Calculated properties

We ran DFT (PBEsol) on CsCuSi<sub>2</sub> in P4<sub>2</sub>/mmc, No. 131 (remark: doubtful) and found that its hole effective mass (harmonic mean over directions) is 0.519 m_e.
We ran PET-OMAD-S (machine-learned potential) on B1 strontia (+1% uniaxial deformation along [110], cell otherwise fixed) and found that its strain energy per atom is 0.845 meV atom⁻¹ and its longitudinal stress in uniaxial tension (+) or compression (−) is 1.594 GPa.